| formula | space group | system | method | remark | result |
|---|---|---|---|---|---|
| amorphous SiO₂ with 4.1×10¹⁴ OH/cm² | - | reaction Mo(cht)(CO)3 → Mo(cht)(CO)2* + CO (Mo(cht)(CO)3 = tricarbonyl(cycloheptatriene)molybdenum) at a full inhibitor layer of trimethoxy(propyl)silane (bound by Si(nPr)(OMe)3 + H* → SiC5H13O2* + CH4O; 2.8 per nm²), less one molecule per cell,, 1.45 nm² supercell | rev-vdW-DF2//r2SCAN+rVV10 | not checked against measurements; one patch of a glass that a learned potential made; the slab has a lower form | reaction energy to the adsorbed products, relative to the separated reactants 0.62 eV; ΔE_rxn (separated reactants → separated products) 0.88 eV |
| the reaction CH2CO* → CH2* + CO* on Mo(110) | - | - | optB88-vdW//rev-vdW-DF2 | the same calculation in rev-vdW-DF2 missed its lab check | forward barrier Ea,fwd, referenced to the adsorbed reactant 0.78 eV; saddle-point energy with respect to the gaseous reactant -2.01 eV |
| amorphous mixed oxide of indium, gallium and zinc in the atomic proportions 2:1:1 | - | H atom (neighbours In at 1.79 Å (which has 4 O), In at 2.02 Å (5 O); nearest O at 2.39 and 2.69 Å) at an O vacancy holding two H (charge 0; as two H on metals; the missing O was bonded to 4 In; nearest metals In at 1.9 Å, In at 2.4 Å, In at 2.6 Å, In at 3.5 Å and In at 3.6 Å) | DFT-r2SCAN | such values missed their lab check, which had only other elements; a learned potential made the glass; includes a lasting rearrangement of the glass | quadrupolar coupling C_Q(²H) 0.046 MHz; η (EFG) 0.63 |
| SrIrP | P2₁3 | r2SCAN-relaxed structure | LAK | - | average Fermi velocity 5.19 ×10⁵ m/s |
| gaseous Hf(NCO) | - | name: (isocyanato)hafnium | ωB97M-V//ωB97X-D3(BJ) | - | Hf 5d AO contribution to the excess-electron MO (optimized anion) 88 %; fraction of the relaxed anion's excess-electron orbital outside the occupied free-atom shells 9 %; RMS orbital radius of the additional electron in the relaxed negative ion 1.8 Å |
| amorphous Al₂O₃ with 7.2×10¹⁴ OH/cm² | - | reaction OH* + tBuCOOH → O2CtBu* + H2O (tBuCOOH = pivalic acid), 1.11 nm² supercell | optB88-vdW//r2SCAN+rVV10 | not checked against measurements; one patch of a glass that a learned potential made; other bonds change too; the slab has a lower form | ΔE_rxn (separated reactants → separated products) -0.24 eV; product desorption energy 1.10 eV |
| polar o-ZrO₂ with 3.12% of the cations replaced by Ba and 1.56% of the O sites left vacant as compensation | - | (001)-oriented film at -3% epitaxial strain, biaxial, one Zr₃₁BaO₆₃ special quasirandom structure, uniform switching through the Pbcm phase, oxygen ions passing through the cation planes | r2SCAN+rVV10 | not checked against measurements | polarization switching barrier 92.9 meV per formula unit; energy of the polarization-reversed state with respect to the starting state, for a fixed dopant arrangement -0.1 meV per formula unit; ½ΔP on switching, c-axis component 59.7 μC/cm2 |
| ZrO₂ (polar orthorhombic, Pca2_1) co-doped with La on 3.12% and Y on 3.12% of cation sites, with charge-compensating vacancies on 1.56% of the O sublattice | - | zero stress, single Zr₃₀LaYO₆₃ SQS, single domain, axis 1 ∥ long axis, axis 3 ∥ P (fluorite reference) | DFT-HSE06 | not checked against measurements | e33 -1.42 C m⁻²; e31 -1.79 C m⁻²; e32 -1.87 C m⁻²; e15 -0.30 C m⁻²; e24 0.59 C m⁻² |
| dissociation of [Cu(C₅H₇O₂)(H₂O)₄]⁺ into [Cu(C₅H₇O₂)(OH)(H₂O)₃] and H⁺ in aqueous solution | - | ligand, in any protonation state: acetylacetonate | ωB97M-V/SMD//B3LYP-D4 with 12 explicit outer waters | this method missed its lab check; the method's mean absolute error on like measurements is 1.6 log units | acidity constant pK_a at 25 °C 7.6; standard molar Gibbs energy of reaction at 25 °C 43.6 kJ mol⁻¹ |
| AlN | P63mc | I1 stacking fault on (0001), under 3% compressive strain along the plane's normal, counting the work against that constant stress, repeated every 51 Å | DFT-r2SCAN | not checked against measurements | calculated band-gap shrinkage 0.174 eV; ΔE_VBM (E_VBM minus that of the perfect crystal) 0.030 eV; E_CBM − E_CBM(perfect crystal) -0.144 eV |
| low-density a-InGaZnO₄ model with ρ = 5.53 g·cm⁻³ | - | Ga atom (bonded to 4 O; 3.97 Å from the defect) at an O vacancy (charge 0; the missing O was bonded to 1 In, 1 Ga and 1 Zn; nearest metals Zn at 2.2 Å, In at 2.2 Å, Ga at 2.6 Å, Zn at 3.2 Å and Zn at 3.3 Å) | DFT-r2SCAN | such values missed their lab check; a learned potential made the glass; it may ionize in a larger cell | NQCC C_Q for Ga-71 17.6 MHz; η (EFG) 0.66 |
| the reaction CH3CH2CHC* → CH3CHCHC* + H* on Al-terminated θ-CuAl2(001) | - | - | harmonic transition-state theory on RPBE//rev-vdW-DF2 | - | decadic logarithm of the forward rate coefficient in s⁻¹ at 200 °C 4.8; decadic logarithm of the forward rate coefficient in s⁻¹ at 300 °C 6.2; decadic logarithm of the forward rate coefficient in s⁻¹ at 400 °C 7.2; log10 of the reverse rate coefficient in s⁻¹ per surface site at 300 °C, for unit coverages of the reacting species 8.1 |
| CaCu5-type SrCu5 | P6/mmm | r2SCAN structure | r2SCAN + Boltzmann transport with a constant mean free path | not checked against measurements | transverse orbital magnetoresistance Δρ/ρ at Bλ = 100 T nm (averaged over three axes) 2.7 %; transverse orbital magnetoresistance Δρ/ρ at Bλ = 1000 T nm (averaged over three axes) 55 %; longitudinal orbital MR (three-axis average, field × mean free path = 100 T nm) 1.3 %; longitudinal orbital MR (three-axis average, field × mean free path = 1000 T nm) 22 % |
| gas-phase reaction Ta(NEt2)5 + HF → TaF(NEt2)4 + HNEt2 | - | - | PBE0-D3(BJ) | not checked against measurements; the barrier from the reactants' complex may be much higher | one-step barrier height in enthalpy at 298 K with respect to the free reactants -1.4 kJ mol⁻¹; S(TS) − ΣS(separated reactants) at 298 K and 1 bar, one step -155 J/(mol K) |
| bare Ru(0001) | - | reaction [C5HF6O2]* + HfCl4 → Cl* + [C5HF6O2]HfCl3* at a full inhibitor layer of hexafluoroacetylacetone (enol) (bound by Hhfac → C5HO2F6* + ½ H2; 2.5 per nm²), 1.57 nm² cell, gas at 10 Pa | transition-state theory on r2SCAN+rVV10 | not checked against measurements; from a constrained structure, not a true saddle; the product can fall back, so it assumes a further step that takes 1 s; the top may be a constrained point on the way into the layer; with estimated vibrations | log10 of the site-normalized net reaction rate in s⁻¹ at 150 °C, with competing channels neglected -7.8; log10 of the site-normalized net reaction rate in s⁻¹ at 250 °C, with competing channels neglected -8.8; log10 of the site-normalized net reaction rate in s⁻¹ at 350 °C, with competing channels neglected -9.5 |
| gaseous TaO(OH)3 | - | - | PBE0-D3(BJ) | - | molecular dipole 0.09 D; HOMO level -9.38 eV; calculated ε_LUMO − ε_HOMO 8.70 eV; vibrational zero-point energy 112.3 kJ mol⁻¹; standard-state entropy at 298 K 349 J/(mol K); harmonic vibrational frequency of the most intense IR band 3950 1/cm |
| gaseous WOI | - | name: iodooxotungsten | ωB97M-V//ωB97X-D3(BJ) | - | W 5d contribution to the orbital from which the electron is removed in vertical ionisation 37 %; W 6s contribution to the orbital from which the electron is removed in vertical ionisation 36 %; O 2p contribution to the orbital from which the electron is removed in vertical ionisation 11 %; I 5p contribution to the orbital from which the electron is removed in vertical ionisation 11 %; hole-orbital weight outside the occupied free-atom shells (vertical ionization) 6 %; root-mean-square (RMS) radius of the orbital from which the electron is removed in vertical ionization 1.7 Å |
| β-Si₃N₄(0001) surface with initial F and NH coverages of 6.0 and 6.0 nm⁻², respectively, after uptake of 4.0 HF per nm² | - | reaction HF(g) → HF(surface, split or whole), 1.50 nm² surface cell | HSE06//r2SCAN+rVV10 | not checked against measurements; a rebuilt layer, which a real surface needn't reach | average reaction energy from zero to this coverage -0.78 eV; interval-averaged reaction energy (coverage from 2.7/nm² to the current coverage) -0.72 eV |
| H-terminated Si(001)-(2×1) slab with both in-plane lattice constants changed by −3.0% | - | neutral Sn atom on Si's site, 2.22 nm² supercell | r2SCAN+rVV10 | - | Hirshfeld charge of the Sn atom (in the sixth atomic layer) 0.09 e; Hirshfeld charge of the Sn atom (in the ninth atomic layer) 0.08 e |
| CrB-type zirconium monosilicide | - | crystal structure from r2SCAN, cell edges c, a, b in order of increasing length | DFT-PBEsol | - | a-axis ρ₀λ figure of merit in the constant-mean-free-path approximation 25.9 ×10⁻¹⁶ Ω m²; product of bulk resistivity and electron mean free path for current along b, with constant mean free path 22.9 ×10⁻¹⁶ Ω m²; ρ₀λ product along c (constant mean free path approximation) 20.7 ×10⁻¹⁶ Ω m²; ρλ (constant λ, from direction-averaged σ) 23.0 ×10⁻¹⁶ Ω m² |
| gas-phase dissociative electron attachment e⁻ + Mo(NtBu)2(NMe2) → Mo(NtBu)(NMe2) + NtBu⁻ | - | - | r2SCAN-D4//ωB97X-D3(BJ) | not checked against measurements | thermodynamic energy threshold E_thr at 0 K 4.46 eV |
| HN(CH₃)₂ on the Si-terminated PtSi(011) surface (axes b < a < c) | - | - | RPBE//rev-vdW-DF2 | the same calculation in rev-vdW-DF2 missed its lab check on binding energies | adsorption free energy in the harmonic approximation at 200 °C and 10 Pa 0.45 eV; adsorption free energy in the harmonic approximation at 300 °C and 10 Pa 0.70 eV; adsorption free energy in the harmonic approximation at 400 °C and 10 Pa 0.96 eV |
| polar o-Hf₀.₅Zr₀.₅O₂ with 3.12% of the cations replaced by Sr and 1.56% of the O sites left vacant as compensation | - | σ = 0, single SQS configuration, Zr₁₆Hf₁₅SrO₆₃ | r2SCAN+rVV10 | not checked against measurements | Hill bulk modulus, BH 209 GPa; polycrystalline shear modulus in the Hill approximation 107 GPa |
| reaction Ta(N(CH3)2)4(NH)* → Ta(N(CH3)2)4N* + H* on N-terminated ε-TaN(10-11) | - | - | optB88-vdW//rev-vdW-DF2 | the same calculation in rev-vdW-DF2 missed its lab check | forward barrier Ea,fwd, referenced to the adsorbed reactant 0.72 eV |
| HfSiO4 | I41/amd | Al on Si's site next to interstitial H, charge 0, C1 symmetry, local vibrational mode: the highest of 4, mainly a stretch of O-H | DFT-r2SCAN | rough, as the stretch pulls hard on its neighbours | harmonic frequency shift on replacing the defect's hydrogen with deuterium -921.7 1/cm; harmonic frequency ratio r = ω(H)/ω(D) for deuterium substitution of the defect's hydrogen 1.374; change in harmonic vibrational frequency on ¹⁸O labelling of one ¹⁶O lying 0.98 Å from the H of the defect -10.8 1/cm |
| Si(nPr)Cl3 adsorbed on Si(100)-(2×1), with one OH and one H on each dimer, and every OH on the same side of the row | - | coverage 0.85 per nm², intact | r2SCAN+rVV10 | - | d_min(H···Cl) for O-H···Cl hydrogen bonds donated by the surface 2.57 Å; largest change in Si-Cl bond length on adsorption 0.011 Å |
| formation of CH₃C(O)CC(CH₃)O* and H* from acac* on the Ir(211) slab | - | acac: acetylacetonate | rev-vdW-DF2 | this method missed its lab check | forward barrier Ea,fwd, referenced to the adsorbed reactant 0.55 eV |
| vacuum-separated Hf₀.₅Zr₀.₅O₂ (111) slab containing 5 cation layers and constructed from the monoclinic structure (space group P21/c) | - | alternating Hf and Zr planes, 1 H₂O adsorbed per 49 Å² cell on each surface | r2SCAN+rVV10 | not checked against measurements; sensitive to the arrangement of H | mean cation–O bond length for 2-coordinate O on the lower-vacuum-level side 2.02 Å; Bader charge averaged over O sites bound to 2 cations on the face of lower vacuum level -1.28 e; mean cation–O bond length for 3-coordinate O on the lower-vacuum-level side 2.14 Å; Bader charge averaged over O sites bound to 3 cations on the face of lower vacuum level -1.32 e; mean cation–O bond length for 4-coordinate O on the lower-vacuum-level side 2.21 Å; Bader charge averaged over O sites bound to 4 cations on the face of lower vacuum level -1.34 e |
| an extra Mo atom in amorphous GeO2 | - | charge 0, mean over cells | HSE06 on r2SCAN geometries | not checked against measurements; a learned potential made the glass; an electronic state is unsure; a saddle is unconfirmed; a lower path may be missing; charge or spin leaves the guest in some cells | overall barrier to travel 10 Å from the most stable position 7.48 eV |
| amorphous In-Ga oxide (In:Ga = 1:2) | - | Ga atom (bonded to 4 O; 2.19 Å from the defect) at an O vacancy (charge +2; the missing O was bonded to 1 In and 2 Ga; nearest metals Ga at 1.8 Å, Ga at 2.2 Å, In at 2.7 Å, Ga at 3.5 Å and Ga at 3.5 Å) | DFT-r2SCAN | not checked against measurements; a learned potential made the glass; includes a lasting rearrangement of the glass; without the cell's charged background, about 0.2 eV higher per unit of positive charge; with the core hole its sign may differ | initial-state ΔBE(Ga 1s) vs. the Ga mean in the defect-free film 0.50 eV; initial-state gallium 1s core-electron binding energy minus that of the same atom without the defect 0.46 eV |
| the reaction NH3* → NH2* + H* on Si-terminated CoSi2(111) | - | - | RPBE//rev-vdW-DF2 | a stray imaginary mode, so a lower structure may lie near | forward barrier Ea,fwd, referenced to the adsorbed reactant 1.02 eV; saddle-point energy with respect to the gaseous reactant 0.55 eV |
| the reaction NH2CH2CH2NH2* → NH2CH2CH2NH* + H* on Al/Ni-terminated NiAl(110) | - | - | r2SCAN+rVV10//rev-vdW-DF2 | the same calculation in rev-vdW-DF2 missed its lab check | forward barrier Ea,fwd, referenced to the adsorbed reactant 0.88 eV; saddle-point energy with respect to the gaseous reactant -0.83 eV |